r2SCAN meta-GGA run on CdInPSe, slab model of the (11-20) surface, ≈8-Å-thick layer with the outermost P substituted by Sb, indices in the ordered crystal's lattice basis finished: CBM depth below vacuum = 3.71 eV
LAK run on (100) Ag2SiSe3 surface [Cmc2_1], 12.0-Å-thick slab finished: CBM depth below vacuum = 3.82 eV
HSE06 hybrid DFT run on AlNbO4 (aluminum niobate) [P2_12_12], (010) facet, 4.9-Å-thick slab finished: CBM depth below vacuum = 3.43 eV
HSE06@PBE run on (100) Zn3SSeTe surface [Imm2], 4.0-Å-thick slab finished: CBM depth below vacuum = 2.98 eV
revTPSS run on PoGa2Se4 [I4/m], (101) surface, 9.7 Å film finished: CBM depth below vacuum = 4.17 eV
r²SCAN+D3(BJ)+SOC run on Ba3Sr [C2/m], (100) surface, 6.1 Å film finished: CBM depth below vacuum = 2.22 eV
HSE06@PBE run on (100) Zn2Sn2GeO8 surface [C2/m], 10.4-Å-thick slab finished: CBM depth below vacuum = 5.01 eV
rVV10 run on CrGe2F6 [P-1], two-dimensional crystal, 1L finished: CBM depth below vacuum = 2.64 eV